DFT results

When the nearest metal to an H on metal at an O vacancy holding one H (charge +1) in amorphous InGaZnO4 is calculated with LAK ΔSCF on r2SCAN geometries (remark: not checked against measurements; a learned potential made the glass; without the cell's charged background, about 0.2 eV higher per unit of positive charge; some sites aren't minima in HSE06; some sites include a lasting rearrangement of the glass), the mean shift in In 3d core-electron binding energy (ΔCEBE) across 9 sites where the atom is indium, measured from that element's average in the defect-free film is 0.20 eV, the In 3d binding energy minus its mean value in the defect-free film (minimum over 9 In sites) is -0.05 eV, the In 3d core-level binding energy shift relative to the In average in the defect-free film (maximum over 9 sites where the atom is In) is 0.64 eV, the In 3d XPS binding energy shift from the indium average of the defect-free film, mean of the 4 sites coordinated to 4 O and 1 H is 0.35 eV, the In 3d XPS binding energy shift from the indium average of the defect-free film, mean of the 4 sites coordinated to 5 O and 1 H is 0.07 eV and the mean shift in Zn 2p core-electron binding energy (ΔCEBE) across 17 sites where the atom is zinc, measured from that element's average in the defect-free film is 0.34 eV.